Calculated properties

Task: estimate the r²SCAN+rVV10 shifted to the HSE06 gap result for monoclinic Na$_3$Er$_2$TmTe$_6$ (sodium erbium thulium telluride) (C2/m, no. 12).
Answer: zero-frequency electronic refractive index 2.60, high-frequency dielectric constant 6.77, n(589 nm) 2.90, long-wavelength birefringence 0.170, Δn(589 nm) 0.298 and lowest photon energy with direct absorption coefficient α$_{dir}$ ≥ 1 μm⁻¹ 2.99 eV